According to r2SCAN, a Zr3Zn3C(110) slab (#227) (half a plane of ZnC termination above 2 Zr) has a mean tensile surface stress (τ11 + τ22)/2 of 0.4 N/m.

According to r2SCAN, the (311) surface of HoIr2 (Fd-3m) (ending in Ir over Ho and, on the other side, ending in Ho over 3 Ir) has a mean E_surf of 2.18 J/m^2 and a mean direction-averaged surface stress (tensile positive) of 2.6 N/m.

At the HSE06 level, a vacancy on the Mo sublattice (V_Mo) in Cu2MoSe4 (#111) shows a (+/0) defect level above the top of the valence band of 0.22 eV, a (+/0) defect level below the bottom of the conduction band of 1.13 eV, a (0/-) defect level above the top of the valence band of 0.87 eV and a (0/-) defect level below the bottom of the conduction band of 0.49 eV.

According to HSE06, a vacancy of As next to a vacancy of In in CuAu-I ordered InGaAs2 (P-4m2) (an ordered alloy) (remark: shallow levels aren't counted) has a maximum stable charge of 1 e and a most negative thermodynamically stable charge state of 0 e.

According to HSE06, a Sr atom occupying a Cs lattice site (Sr_Cs) in CsSbH2Cl8 (#2) has a (+/0) defect level above the top of the valence band of 2.51 eV, a (+/0) defect level below the bottom of the conduction band of 0.88 eV, a (0/-) defect level above the top of the valence band of 2.71 eV and a (0/-) defect level below the bottom of the conduction band of 0.69 eV.

According to r²SCAN with HSE06 band edges, a Ni atom occupying an As lattice site (Ni_As) in SrAs2O6 (#162) (at the chemical potential limit most favorable to the defect) has a charge-state 0 formation energy (EF at the VB maximum) of 2.61 eV, a charge-state -1 formation energy (EF at the VB maximum) of 4.61 eV, a charge-state -2 formation energy (EF at the VB maximum) of 9.03 eV and a charge-state -3 formation energy (EF at the VB maximum) of 14.20 eV.

At the HSE06 level, a magnesium tetraborate(210) slab (#63) (BO (out of B3O6) termination above BO, B2O5 (out of B3O6) and Mg, from the bulk band edges) shows an electron affinity (EA) of -0.91 eV.

At the r²SCAN+rVV10 level, the (11-20) surface of KZnAs (P63/mmc) (ending in half a plane of KZnAs over KZnAs) shows an outward displacement of the outermost K atoms relative to the slab centre of 0.19 angstrom, an outward displacement of the outermost Zn atoms relative to the slab centre of -0.62 angstrom and an outward displacement of the outermost As atoms relative to the slab centre of 0.20 angstrom.